Compound; Space group; System; Method; Remark; Result
ordered In0.25Ga0.75; I4/mmm; -; optB88-vdW; doubtful: it includes the strain energy of another functional's geometry; E_form 0.07 eV atom⁻¹
Pd2P; Fm-3m; (110) surface, 10.0 Å film; HSE06 hybrid DFT; doubtful: it includes the strain energy of another functional's geometry; surface formation energy 0.73 J m-2
Ga3Ni2Ru; P4/mmm; -; PBEsol+DMFT; -; "largest persistent d-electron local moment in the paramagnet 0.058 μ_B; largest instantaneous d-shell magnetic moment 1.425 μ_B; effective mass enhancement 1.182"
SSe3SnTi; -; neutral S vacancy (3-fold site) in a sheet, 36-atom cell; r2SCAN meta-GGA; -; "z_max − z_min of the atomic positions 3.328 Å; maximum atomic displacement in the host lattice 0.506 Å"